Task: estimate the DD-r2SCAN result for the H_i–H_i center in baddeleyite-type HfO2 (total magnetic moment 1 μB for q = -1 and 0 μB for q = -2, metastable configuration at q = -1) (remark: one charge is never the lowest (negative U); it has rearranged away from the named sites; the pair isn't bound at some charges; such values missed their lab check).
Answer: lattice relaxation energy in charge state -1, starting from the relaxed structure of charge state -2 1.71 eV, Huang-Rhys parameter for charge state -1, from the relaxed geometry of charge state -2 50, effective vibrational energy ħΩ of the charge -1 state along the -1/-2 configuration coordinate 31 meV, lattice relaxation energy in charge state -2, starting from the relaxed structure of charge state -1 2.07 eV, Huang-Rhys parameter for charge state -2, from the relaxed geometry of charge state -1 50 and effective vibrational energy ħΩ of the charge -2 state along the -1/-2 configuration coordinate 39 meV